Within LDA, Au in Cu at 350 °C and −0.9 GPa (remark: positive pressure is hydrostatic tension) is found to have a relaxation volume of the solute of 6.80 Å^3, an attempt frequency (ν*) of 2.70 THz, a Q (impurity diffusion) of 2.15 eV and a log10 of the solute diffusion coefficient in cm²/s of -19.66.